According to r²SCAN, a Zn atom (bonded to 4 O; 3.63 Å from the defect) at an O vacancy (charge +2; the missing O was bonded to 2 Ga and 1 Zn; nearest metals Zn at 2.8 Å, Ga at 3.0 Å, Ga at 3.1 Å, Ga at 3.1 Å and Zn at 3.1 Å) in amorphous InGaZnO4 of low density (5.24 g/cm³) (remark: such values missed their lab check; a learned potential made the glass; includes a lasting rearrangement of the glass) has a zinc-67 quadrupolar coupling C_Q of 24.1 MHz and an asymmetry η_Q of the quadrupole coupling tensor of 0.56.

According to HSE06 on r2SCAN geometries, a Zn atom (bonded to 4 O at 1.89 to 1.97 Å) in amorphous In-Ga-Zn-O (In:Ga:Zn = 1:3:6) (no defects, quench #2) (remark: such values missed their lab check; a learned potential made the glass) has a zinc-67 quadrupolar coupling C_Q of 8.0 MHz.

At the r²SCAN level, a Zn atom (bonded to 4 O at 1.94 to 1.99 Å) in amorphous Ga-Zn-O with Ga:Zn = 1:2 (no defects, quench #1) (remark: such values missed their lab check; a learned potential made the glass) shows a zinc-67 quadrupolar coupling C_Q of -12.3 MHz and an asymmetry η_Q of the quadrupole coupling tensor of 0.55.

According to HSE06 on r2SCAN geometries, a Zn atom (bonded to 4 O at 1.93 to 2.08 Å) in amorphous In-Zn-O with In:Zn = 1:3 (no defects, quench #2) (remark: such values missed their lab check; a learned potential made the glass; the sign means little, as η is near 1) has a zinc-67 quadrupolar coupling C_Q of -21.9 MHz.

According to HSE06 on r2SCAN geometries, a Zn atom (bonded to 4 O; 3.44 Å from the defect) at an O vacancy (charge +2; the missing O was bonded to 2 In and 1 Ga; nearest metals In at 2.3 Å, In at 2.4 Å, Ga at 2.6 Å, Zn at 3.4 Å and Ga at 3.5 Å) in amorphous In-Ga-Zn-O (In:Ga:Zn = 3:1:2) (remark: such values missed their lab check; a learned potential made the glass) has a zinc-67 quadrupolar coupling C_Q of 24.1 MHz.